Calculations on weberite-type La₃TaO₇ with r2SCAN meta-GGA yield an energy spacing of the two uppermost valence bands of 0.02 eV.
Calculations on barium ditelluride (BaTe₂) (space group C2/c) with r²SCAN+rVV10 yield an elastic modulus c11 of 70.1 GPa, an elastic modulus c12 of 19.4 GPa, an elastic modulus c13 of 16.0 GPa, an elastic modulus c22 of 34.9 GPa, an elastic modulus c23 of 24.0 GPa and an elastic modulus c33 of 38.8 GPa.
Calculations on the 121Sb Mössbauer effect in Mn₄SbSe₈ (space group R3̄m) with r2SCAN meta-GGA yield a Sb isomer shift relative to InSb of -6.55 mm/s, a quadrupole coupling eQV_zz at the Sb site of 0.35 mm/s, a zz component of the Sb electric-field-gradient tensor in its principal axis system of -0.81 ×10²¹ V/m² and a Sb-site field-gradient asymmetry parameter of 0.00.
With r²SCAN + spin-orbit coupling, we obtain for NaLi2LaBr6 (space group R3) a magnitude of the valence-band spin splitting of 4 meV, a valence-band spin-splitting coefficient α of 0.08 eV Å and a magnitude of the conduction-band spin splitting of 10 meV.
With r2SCAN meta-GGA, we obtain for NaLi₂PdCl₆ (space group P1) a cell volume per atom of 21.1 A^3/atom.
With r²SCAN+rVV10, we obtain for PaI₂Br (space group Imm2) a cell volume per atom of 37.5 A^3/atom.
With r2SCAN meta-GGA, we obtain for Y2TaB6 (space group P6/mmm) an unscreened free-electron (Drude) plasma energy of 4.63 eV, an unscreened plasma energy (minimum over polarisation directions) of 4.47 eV, a lowest plasmon frequency of 19.77 eV, a percentage of solar radiation absorbed by an opaque slab of 52 %, a daylight transmittance of a 10 nm film of 27 % and a width of the hyperbolic frequency range of 0.00 eV.
With r2SCAN meta-GGA, we obtain for RbNa₂SnF₈ (space group P2/m) a m_e* of 30.00 m_e.
Calculations on NaLi₂Np₂O₇ (space group I4/mmm) with r2SCAN meta-GGA yield a cell volume per atom of 13.2 A^3/atom.
With r2SCAN meta-GGA, we obtain for Ti3Zn5 (space group I4/mmm) a mean ε2 over 800–2500 nm (interband only, no Drude term) of 32.
With r2SCAN meta-GGA, we obtain for YIr₃Al₂ (space group P6/mmm) a Fermi-level DOS including spin-orbit effects of 0.48 per eV per atom and a cohesive energy E_c including the spin-orbit interaction of 5.97 eV per atom.
Calculations on TbWC₂ (space group Pnma) with r2SCAN meta-GGA yield a Tb-5d N(E_F) per eV per Tb atom of 0.28, a W-5d N(E_F) per eV per W atom of 0.48 and a C-2p N(E_F) per eV per C atom of 0.15.